First-principles data

At the DFT (PBEsol) level, the (100) face of Pt-Pd-Zn compound Pt2Pd3Zn2 in C2/m, #12 (13.1 Å thick layer) shows a workfunction of 4.87 eV.